Simulation summary

1. intermetallic Zr6CuZn (Pm-3, no. 200): r2SCAN formation energy -0.05 eV per atom